An ordered monolayer of the thiol C11H25NS (R-SH → RS* + ½ H2, R = 11-aminoundecyl) on bare Co(0001) (4.76 molecules per nm², 1 per cell) was studied in BEEF-vdW on rev-vdW-DF2 geometries (remark: not checked against measurements), where its reaction energy per molecule (from the uncoated surface and the gas, negative if favourable) equals -1.89 eV and its work function of the uncoated surface equals 5.13 eV.

Within rev-vdW-DF2, an ordered monolayer of the alkyne C8H6 (R-C≡CH → RCC* + ½ H2, R = phenyl) on bare Au(111) substrate (4.58 molecules/nm², 2 per cell) (remark: not checked against measurements; without the herringbone reconstruction) is found to have a reaction energy per molecule (from the uncoated surface and the gas, negative if favourable) of -0.25 eV, a reaction energy per area (from the uncoated surface and the gas, negative if favourable) of -1.2 eV/nm² and a work function of the uncoated surface of 5.48 eV.